DFT results

finite-field PBEsol predicts that those unreacted Si-H bonds that were held in place (6 per cell) around the step GeCl4(g) → GeCl3* + Cl* (at two bonded surface atoms (bare Si and bare Si)) on otherwise H-terminated Si(110) (cell covering 1.3 square nanometres) (remark: not checked against measurements; each bond is taken as a local mode) has a combined infrared band strength of their stretches prior to the step, for polarisation normal to the surface of 42 km/mol.